DFT results

Calculations on RhNiCu2 [Fm-3m] (cell parameters taken from RhNiZn2) with PBEsol+DMFT yield a max. long-lived d moment (PM state) of 0.554 μB, a largest instantaneous d-shell moment m_inst of 1.161 μB and a QP mass enhancement of 2.050. With hybrid DFT (HSE06), we obtain for rocksalt HfN [Fm-3m] ([001], [110] shear strain component = +5.4%) a min. optical phonon freq. at Γ (imag. as negative) of 504.2 1/cm. Calculations on CsCl-type CoSi [Pm-3m] with DFT (LDA) yield a DOS within ~0.2 eV of EF of 1.019 states/eV per atom, a Fermi-surface average of vF of 2.559 10⁵ m/s, a degree of spin polarisation around EF of -25.87 % and a highest spin moment of any atom of 0.183 μB. With vdW-DF3-opt1, we obtain for Rb2Na2ZrS3Se [P1] a calculated bandgap of 2.77 eV. With r2SCAN+rVV10, we obtain for RuNi4 [R-3m] a formation energy per atom of 0.13 eV/atom. As measured, unstrained CdS (P63mc) has a density of 4.9 g/cm³. As measured, unstrained CdS (wurtzite, P63mc) has a = 4.135, c = 6.749 Å (from (10-10) surface unit mesh, LEED intensity analysis). Calculations on wurtzite CdS [P63mc] (+1% uniaxial strain along [0001]) with DFT (r2SCAN) yield a length of lattice vector a of 4.151 Å, a unit-cell edge length c of 6.834 Å, a density of 4.706 g/cc, a mean nearest-neighbor separation of 2.547 Å, a distance from sulfur to the closest atom in its first coordination shell of 2.547 Å and a distance from sulfur to the furthest atom in its first coordination sphere of 2.555 Å. Calculations on BaSrCdSb2 [Cmc21] with DFT-PBEsol yield a calculated direct gap Eg,dir of 0.599 eV. Calculations on InB4P5 [Imm2] with DFT (LDA) yield a calculated bandgap of 0.00 eV.